First-principles data

## low-cristobalite SiO$_{2}$(101) (single-silanol coverage: 4.9 nm⁻²), band of the symmetric Ru-C stretch of CH bonded to two C and Ru (mixed with the skeletal bend at Ru bonded to seven C and O; one mode per cell) at the reacting site before the step O-Ru(C5H5)(CO)2* + H2O → O-Ru(OH)(CO)2* + CpH (earlier: RuCpEt(CO)2 binds at O-H and loses Et as C2H6), simulation cell of 1.6 nm²
PBEsol results
remark: not checked against measurements; less sure, as it couples to atoms that were held
absolute IR intensity A per cell (E-field perpendicular to the surface): 3.5 km/mol